{"formula": "Mo₃Si₄Ti₂", "sg": "P2₁/c, No. 14", "case": "antimony dopant on a silicon site (next to 4 Mo, 1 Si and 4 Ti), 1 of 16 replaced", "xc": "r2SCAN", "DOS near EF (about ±0.4 eV) [states/eV per atom]": 0.673}
{"formula": "Fe₆NiPt₅", "sg": "Immm, No. 71", "case": "neutral platinum vacancy defect (site 3 of 3), periodic cell with 36 atoms", "xc": "r2SCAN", "DOS near EF (about ±0.4 eV) [states/eV per atom]": 0.622, "spin polarization around the Fermi energy [%]": -50.54, "total spin moment per cell [μB]": 62.75, "largest on-site spin moment [μB]": 3.172}
{"formula": "FeIr3", "sg": "Pm-3m", "case": "Ru substituting for Fe, 1 in 8", "xc": "TM", "DOS near EF (about ±0.4 eV) [states/eV per atom]": 1.073, "spin polarization around the Fermi energy [%]": 18.50, "total spin moment per cell [μB]": 23.3, "largest on-site spin moment [μB]": 2.969}
{"formula": "AgAu₃In₃Sn", "sg": "Pmm2, No. 25", "xc": "optB88-vdW", "DOS near EF (about ±0.4 eV) [states/eV per atom]": 0.327}
{"formula": "Na", "sg": "Im-3m", "case": "Zr substituting for Na, 1 in 32", "xc": "LDA", "remark": "doubtful: the k-mesh, or the interpolation on it, may be too coarse", "DOS near EF (about ±0.4 eV) [states/eV per atom]": 0.652}
{"formula": "CmSe₂", "sg": "P4/nmm, No. 129", "xc": "r2SCAN", "DOS near EF (about ±0.4 eV) [states/eV per atom]": 0.171, "largest on-site spin moment [μB]": 6.804}
{"formula": "Ca₂IrSi", "sg": "R3m, No. 160", "case": "neutral calcium vacancy defect (site 2 of 2), periodic cell with 28 atoms", "xc": "r2SCAN", "DOS near EF (about ±0.4 eV) [states/eV per atom]": 0.694}
{"formula": "Ag₂Ba₄Pt", "sg": "P1̄, No. 2", "xc": "HSE12s", "DOS near EF (about ±0.4 eV) [states/eV per atom]": 0.547}
{"formula": "ordered La₄AlSbSe₀.₅S₁.₅", "sg": "C2/m, No. 12", "xc": "vdW-DF2", "DOS near EF (about ±0.4 eV) [states/eV per atom]": 0.640}
{"formula": "ordered MgHf₀.₅Zr₀.₅Rh₂", "sg": "P4/mmm, No. 123", "case": "titanium dopant on a hafnium site, 1 of 4 replaced", "xc": "r2SCAN+rVV10", "DOS near EF (about ±0.4 eV) [states/eV per atom]": 0.276}
{"formula": "Co₃GaMn₂", "sg": "P3̄m1, No. 164", "xc": "PBEsol", "DOS near EF (about ±0.4 eV) [states/eV per atom]": 0.711, "spin polarization around the Fermi energy [%]": 71.28, "largest on-site spin moment [μB]": 2.634}
{"formula": "Cr3Si-type trimolybdenum silicide", "case": "niobium dopant on a silicon site, dopant: Nb, 25%", "xc": "r2SCAN", "DOS near EF (about ±0.4 eV) [states/eV per atom]": 0.527}
{"formula": "NbMo2WIr8Al4", "sg": "I4/mmm", "xc": "r2SCAN", "DOS near EF (about ±0.4 eV) [states/eV per atom]": 0.321, "energy of mixing ΔE_mix (reference states: MoWIr₄Al₂ and NbMoIr₄Al₂, both in space group P4/mmm) [meV per atom]": -7.777}
{"formula": "CaAu3Sn3", "sg": "P21/m", "xc": "r2SCAN+SOC", "DOS near EF (about ±0.4 eV) [states/eV per atom]": 0.383}
{"formula": "C₄TaWZr₂", "sg": "P2/m, No. 10", "case": "neutral zirconium vacancy defect (site 1 of 2), periodic cell with 32 atoms", "xc": "HISS", "DOS near EF (about ±0.4 eV) [states/eV per atom]": 0.196}
{"formula": "Al₄Cu₂NiRu", "sg": "Amm2, No. 38", "case": "neutral ruthenium vacancy defect, periodic cell with 32 atoms", "xc": "vdW-DF3-opt2", "DOS near EF (about ±0.4 eV) [states/eV per atom]": 0.302}